Computed values

At the DFT-r2SCAN level, Ga3 Y2 Zn1 in Fmmm shows a ħω_p of 4.13 eV, an rms Fermi velocity ⟨v_F²⟩^(1/2) of 5.21 ×10⁵ m/s, a product of electrical resistivity ρ and carrier mean free path λ of 15.9 ×10⁻¹⁶ Ω m², a smallest principal plasma frequency of 3.82 eV, a highest plasma frequency ω_p in any direction of 4.39 eV and a resistivity scaling figure of merit ρλ for the best axis of 13.5 ×10⁻¹⁶ Ω m².
According to DFT-r2SCAN, Ca3 La2 Pd2 in C2/m has a saturation magnetization of 0.042 T and a spin polarization of the density of states at the Fermi level of -2 %.
According to DFT-r2SCAN, As4 Cu2 La1 Y1 in P4mm has a (ρλ)_max (worst transport axis) of 431 ×10⁻¹⁶ Ω m².
At the DFT-r2SCAN level, Al1 Co2 U2 in P4/mbm shows a DOS at E_F with SOC of 1.12 per eV per atom.
According to DFT-r2SCAN, Ir1 Rh5 Zr4 in C2/m (remark: metallic, and in good metals electrons carry most of the heat) has a B/G of 3.00, a longitudinal sound velocity of 5.19 km s⁻¹, a sound velocity v_T (shear mode) of 2.49 km s⁻¹, an average elastic wave velocity v_m of 2.80 km s⁻¹, a Θ_D of 326 K and a minimal lattice thermal conductivity (k_min) of 0.87 W/(m K).
At the DFT-r2SCAN level, SrCaPd2Zn2 in P-3m1 shows a C_abs/V of a small sphere in water (400–700 nm) of 27 μm²/μm³ and a C_abs/V of a small sphere in water (700–1350 nm) of 8.5 μm²/μm³.
At the r2SCAN+U level, Al1 Cr1 Mo1 O6 in P4_2nm shows a bulk modulus K of 229 GPa.
At the r2SCAN+rVV10 level, Na3 Pa1 Se4 in Cmmm shows an average partial charge on sodium by Bader partitioning of 0.86 e, an average partial charge on protactinium by Bader partitioning of 2.18 e and an average partial charge on selenium by Bader partitioning of -1.19 e.
At the r2SCAN+rVV10 level, Ga2 Sr1 Te4 in Cccm shows a magnitude of the Ga quadrupole coupling constant of 3.75 MHz and a highest Ga NQR frequency of 1.99 MHz.
At the DFT-HSE06 level, Am1 O8 P2 Ra1 in C2/c shows a calculated band gap of 2.0 eV.
According to DFT-r2SCAN, Mo1 Pd1 Ta6 in I4/mmm has a bulk modulus K of 219 GPa.
According to DFT-r2SCAN, Mg6 Ni6 Sr1 in Immm has a minimum Ni–Ni interatomic distance of 2.57 angstrom, a nearest-neighbour Mg–Ni distance of 2.61 angstrom and a nearest-neighbour Sr–Mg distance of 2.97 angstrom.
At the r2SCAN shifted to the HSE06 gap level, F7 Fr3 Y1 in Cm shows a RI at 589 nm (17° from the c axis) of 1.52, an index of refraction at 59° to the a-axis for a wavelength of 589 nm of 1.55 and a real part of the refractive index for E ∥ b at 589 nm of 1.63.
According to DFT-r2SCAN, CsHgInF6 in Imma has a formation energy of -2.5 eV/atom.
According to DFT-r2SCAN, Be1 Bi1 F5 in C2/c has an electric field gradient V_zz at Bi of -13.1 ×10²¹ V/m², a Bi-site field-gradient asymmetry parameter of 0.75, a magnitude of the Bi quadrupole coupling constant of 134 MHz, a highest Bi NQR frequency of 21.3 MHz, an electric field gradient V_zz at Be of -0.064 ×10²¹ V/m² and a Be-site field-gradient asymmetry parameter of 0.26.
According to DFT-r2SCAN, half-Heusler MnPdTe has a net magnetic moment μ of 0.0 μ_B/atom.
According to r2SCAN+rVV10, C14H16CdN2O6 in P2_1/c has an average volume per atom of 9 Å3/atom.
According to DFT-r2SCAN, YHf2Zr3N6 in C2/m has a mean Bader atomic volume of yttrium of 12.0 Å³, a mean Bader atomic volume of hafnium of 11.1 Å³, a mean Bader atomic volume of zirconium of 11.8 Å³ and a mean Bader atomic volume of nitrogen of 12.9 Å³.
At the r2SCAN+rVV10 level, Bi3 In1 La1 in P2_1/m shows an unscreened free-carrier plasma energy ħω_p of 2.96 eV, a minimum principal-axis bare plasma energy ħω_p,min of 1.93 eV, a lowest plasmon energy of 12.47 eV, a plasmonic figure of merit −ε′/ε″ at 633 nm of 0.07, a solar absorptance of an opaque sample of 37 % and a daylight transmittance of a 10 nm film of 16 %.
At the r2SCAN+U level, Rb2NiNp3O12 in C2/m shows a net magnetic moment μ of 0.2 μ_B/atom.
According to DFT-HSE06, Sr5CaS6 in C2/m has a calculated minimum direct band gap of 3.91 eV and a calculated band gap including spin-orbit coupling of 3.40 eV.
At the DFT-r2SCAN level, the 121Sb Mössbauer resonance in Sb1 Sc5 Si2 in I4/mcm shows a δ_IS (Sb, rel. to InSb) of 1.98 mm/s, a Sb quadrupole interaction eQV_zz of -2.37 mm/s, an electric field gradient V_zz at Sb of 5.41 ×10²¹ V/m² and a Sb-site field-gradient asymmetry parameter of 0.00.
At the DFT-r2SCAN level, Al1 W1 Zr1 in Imma shows a formation energy of -0.3 eV/atom.
At the DFT-r2SCAN level, Hf1 Mg1 Sc2 in R3m shows a DOS at E_F with SOC of 0.99 per eV per atom and a binding energy per atom relative to free atoms (SOC included) of 3.89 eV/atom.